Computed values

Crystal; Symmetry; System; Theory; Remark; Result; experiment
Zr4ONCl4; P-3m1, no. 164; -; vdW-DF3-opt2; -; formation energy -2.02 eV per atom; -
strontium platinum germanide SrPt2Ge2; I4/mmm, no. 139; -; DFT-r2SCAN; -; "density 10.30 g/cm³; energy above competing phases 68 meV/atom; cohesive energy 4.97 eV/atom; states at Fermi level 0.49 per eV per atom"; -
tantalum hydride TaH2; P-3m1, no. 164; -; DFT-r2SCAN; -; net magnetic moment 0.00 μB per atom; -
rubidium bismuth protactinium oxide Rb2BiPaO6; Fm-3m, no. 225; -; DFT-HSE06; -; calculated band gap 2.94 eV; -
cotunnite-type SnCl2; Pnma, no. 62; -; r2SCAN+rVV10 with independent particles and HSE06's gap, where absorption reaches 1 per μm; by direct transitions alone, 0.26 eV above the indirect gap; photon energy at which absorption reaches 1 per μm 4.16 eV; -
sodium strontium lanthanum fluoride NaSrLaF6; P3, no. 143; -; DD-r2SCANH with spin-orbit coupling; -; excess of the least direct gap over the band gap by DD-r2SCANH 0.00 eV; -
K2AlHF4; P4/mmm, no. 123; -; DFT-r2SCAN; -; formation energy -2.87 eV per atom; -
sodium gallium hydride NaGaH4; Cmcm, no. 63; -; DFT-r2SCAN; -; formation energy -0.17 eV per atom; -
Ga3Ge4P3; Imm2; -; an optimally tuned hybrid (PBE-based, with a spin-orbit correction); -; calculated excess of the least direct gap over the band gap, by the optimally tuned hybrid 0.24 eV; -
RbCa(N3)2Br; Cmmm; -; DFT-HSE06; -; calculated band gap 4.88 eV; -
barium lanthanum selenide BaLa2Se4; I-42d, no. 122; -; r2SCAN, of the electrons alone, at long wavelengths; -; "birefringence 0.040; refractive index 2.730"; -
calcium beryllium silicide CaBeSi; P-6m2, no. 187; -; anisotropic Eliashberg theory in r2SCAN; -; superconducting temperature by anisotropic Eliashberg theory in r2SCAN 1.5 K; -
intermetallic Sc2Re3Al; P63/mmc, no. 194; -; DFT-PBEsol; -; "mean linear thermal expansion at 300 K in the full quasi-harmonic approximation by PBEsol 6.6 10⁻⁶/K; share of the other modes' expansion at 300 K that stiffening modes cancel, by PBEsol 0.0 %; mismatch with 8 × 10⁻⁶/K of the mean linear thermal expansion from 300 to 1000 K by PBEsol 1.0 10⁻⁶/K"; -
wurtzite BP; -; -; DFT-r2SCAN; -; calculated Kane energy of the transition across the least direct gap 0.89 eV; -
alpha-OsP4; -; -; DFT-r2SCAN; -; calculated band gap 0.83 eV; band gap 0.4 eV (r, CdP4 type, powder, 300 to 500 K, thermal gap, twice the resistivity activation energy, resistivity vs temperature)
nickel zinc germanide Ni4Zn3Ge5; P-43m, no. 215; wavelength: 633, thickness: 10; DFT-PBEsol; -; redness a* less yellowness b* -9; -
AuCu3-type ThSn3; -; -; phonons alone in r2SCAN, at 300 K; -; mean free path of electrons at 300 K 5.2 nm; -
MoS4; R-3; -; DFT-r2SCAN; -; net magnetic moment 0.00 μB per atom; -
scandium zirconium selenide ScZr2Se4; Cmmm, no. 65; -; DFT-r2SCAN; -; formation energy -1.63 eV per atom; -
thallium neodymium telluride TlNdTe2; R-3m, no. 166; -; DFT-HSE06; 4f levels left out; calculated band gap 0.96 eV; -
intermetallic TiFeAl2; P4/mmm, no. 123; -; DFT-r2SCAN; -; volume 14.2 Å³ per atom; -
kesterite-type Cu2ZnSiTe4; -; -; r2SCAN+rVV10; -; net magnetic moment 0.00 μB per atom; -
YSbSe; I4/mmm, no. 139; -; DFT-PBEsol; -; volume 24.6 Å³ per atom; -
intermetallic YMgRh4; P63mc, no. 186; -; r2SCAN with the coupling to phonons; -; Sommerfeld coefficient γ in r2SCAN 8.98 mJ/(mol K²); -
potassium iridium silicide KIr2Si2; I4/mmm, no. 139; -; DFT-r2SCAN; -; formation energy -0.56 eV per atom; -
ZrBrCl; P-6m2, no. 187; -; r2SCAN+rVV10; -; "density 4.94 g/cm³; energy above competing phases 10 meV/atom; cohesive energy 4.69 eV/atom"; -
potassium magnesium telluride K2MgTe2; Ibam, no. 72; -; DD-r2SCANH with spin-orbit coupling; -; calculated band gap 4.15 eV; -
Ca3CN; C2/m, no. 12; -; r2SCAN+rVV10; -; calculated band gap 0.00 eV; -
mercury uranium oxide HgUO4; R-3m, no. 166; temperature: 600, doping: 20; a relaxation time of 10 fs in r2SCAN with spin-orbit coupling; -; "peak power factor with electrons at 600 K for 10 fs 21.4 μW/(cm K²); peak power factor with holes at 600 K for 10 fs 51.0 μW/(cm K²)"; -
HgGaBSe4; Pc, no. 7; gap: G0W0, wavelength: 589, thickness: 500; r2SCAN+rVV10; -; calculated Kane energy of the transition across the least direct gap 4.55 eV; -
radium thorium nitride RaThN2; P63/mmc, no. 194; -; DFT-r2SCAN; -; "density 9.86 g/cm³; energy above competing phases -42 meV/atom; cohesive energy 5.53 eV/atom"; -
stannite Ag2CdGeSe4; -; -; r2SCAN+rVV10; -; volume 26.0 Å³ per atom; -